DFT results

| Compound | Symmetry | Case | Method | Remark | Result |
|---|---|---|---|---|---|
| Zn2CdBa | #160 | - | DFT-PBEsol | - | Debye temperature (elastic) 187.9 K |
| RhKSe2 | #166 | uniaxial [0001] strain of +1% | MVS | - | CBM effective mass 0.37 mₑ |
| Ta4N5 | #87 | uniaxial [100] strain of -3% | DFT-PBEsol | - | average volume per atom 11 Å3/atom |
| Pt6SiSb | #123 | - | MACE-MPA-0 (machine-learned potential) | - | minimum optical phonon frequency ω_min at the Γ point (imaginary modes negative) -127.9 cm⁻¹ |
| Ag3NiCo2 | #156 | (0001) plane strained biaxially by +2% | DFT-PBEsol | - | electronic DOS in a window of about ±0.2 eV centered on the Fermi energy 1.048 states/eV per atom; spin polarisation near the Fermi level -69.45 %; maximum spin magnetic moment on a single atom 1.798 μB; average in-plane stress (tensile positive) 5.514 GPa |
| WMoSSe3 | C2/m | - | r2SCAN+D3(BJ) | doubtful | CBM effective mass 0.56 mₑ |
| Co2NiCuO4 | #10 | - | DFT (LDA) | - | electronic DOS in a window of about ±0.2 eV centered on the Fermi energy 0.433 states/eV per atom |
| TiNiPt2AlGa | Pmm2 | Pmm2 order with 100% unlike pairs | optPBE-vdW | doubtful: it includes the strain energy of another functional's geometry | E − E(Pmm2 order, 0% unlike pairs) -4.322 meV per atom |